{"compound": "trigonal Ba₃MnSb₂O₆", "space_group": "P-3m1, No. 164", "system": "(10-10) surface plane, 15.0 Å film", "method": "r2SCAN", "remark": "doubtful: this method may have relaxed the cell to another structure than the given one", "magnetic moment [μB/atom]": 0.37}
{"compound": "monoclinic Ni₃Co₂Pt", "space_group": "Pm, No. 6", "method": "r2SCAN", "magnetic moment [μB/atom]": 1.07}
{"compound": "LiTiSi₂O₆ clinopyroxene", "space_group": "C2/c, No. 15", "system": "(001) surface plane, 9.9 Å film", "method": "r2SCAN", "magnetic moment [μB/atom]": 0.00}
{"compound": "tetragonal CoAgAl", "space_group": "I4mm, No. 107", "system": "(100) surface plane, 8.7 Å film", "method": "EV93", "magnetic moment [μB/atom]": 0.27}
{"compound": "rhombohedral ZnRhF₆", "space_group": "R-3, No. 148", "method": "r2SCAN", "magnetic moment [μB/atom]": 0.12}
{"compound": "ScZr4Co5", "space_group": "P4/mmm", "system": "(110) surface, 8.9 Å film", "method": "PBEsol", "magnetic moment [μB/atom]": 0.00}
{"compound": "cubic CrRh₃", "space_group": "Pm-3m, No. 221", "system": "(111) surface plane, 4.3 Å film", "method": "r2SCAN+rVV10", "remark": "doubtful", "magnetic moment [μB/atom]": 0.34}
{"compound": "orthorhombic Sc₃FeC₄", "space_group": "Immm, No. 71", "system": "(010) surface plane, 6.5 Å film", "method": "HSE06", "magnetic moment [μB/atom]": 0.28}